First-principles data

formula; space group; case; theory; result; measured
scandium indium nitride (ScInN₂); #160; biaxially strained by +0.8% in the (0001) plane; GGA-PBEsol; "Voigt–Reuss–Hill shear modulus 46.58 GPa; isotropic Young's modulus in the Voigt–Reuss–Hill (VRH) scheme 125.4 GPa; elastic stiffness c11 223.4 GPa; elastic stiffness c12 106.9 GPa; elastic stiffness c13 85.76 GPa"; -
lithium carbide (LiC); #71; biaxially strained by +1.6% in the (001) plane; PBEsol on HSE06 bands+SOC; "isotropically averaged electron mobility μe at 300 K 76.23 cm²/Vs; average electron mobility in the strained plane at 300 K 71.51 cm²/Vs; electron mobility perpendicular to the strained plane at 300 K 85.67 cm²/Vs"; -
GaAl2PAs2; Cm; -; GGA-PBE; harmonic mean of the directional hole effective masses 0.216 m0; -
Au-Pd-Cu-Sn compound AuPd₂CuSn₂; #164; -; GGA-PBEsol; "electronic density of states near the Fermi level (within about 0.2 eV) 0.267 states/eV per atom; Drude ħω_p (rms average over x, y and z) 6.322 eV; ab-plane unscreened plasma frequency 6.845 eV; ωp ∥ c 5.120 eV; orientationally averaged ρλ figure of merit 12.51 10⁻¹⁶ Ω m²; (ρλ)_ab 10.98 10⁻¹⁶ Ω m²"; -
Al2 B1 In1 N4; #111; uniaxially strained by -2% along [001]; GGA-PBEsol; "harmonic mean of the directional hole effective masses 0.505 m0; Voigt–Reuss–Hill shear modulus 117.8 GPa; isotropic Young's modulus in the Voigt–Reuss–Hill (VRH) scheme 298.9 GPa; elastic stiffness c11 333.3 GPa; elastic stiffness c12 155.6 GPa"; -
Ta-Al compound Ta₃Al₅; #123; -; r²SCAN; "elastic stiffness c33 236.1 GPa; elastic stiffness c44 111.3 GPa; Poisson's ratio (Hill) 0.279"; -
antifluorite Mg₂Si; -; uniaxially strained by -1.6% along [111]; GGA-PBEsol; "lattice constant a 6.303 Å; theoretical density 2.035 g/cc; average nearest-neighbour interatomic distance 2.702 Å; shortest center-to-vertex distance in the Mg coordination polyhedron 2.702 Å; d_max from Mg to its first coordination shell 2.738 Å; strain averaged over the two transverse directions 0.322 %"; "unstrained Mg2Si (Fm-3m): a = 6.34 Å (300 K); unstrained Mg2Si (antifluorite, Fm-3m): density = 1.998 g/cm³"
Au-Ag-Sn compound AuAg₂Sn; #187; -; r²SCAN; "lattice constant a 3.094 Å; lattice constant c 9.407 Å; theoretical density 11.32 g/cc; average nearest-neighbour interatomic distance 2.910 Å"; -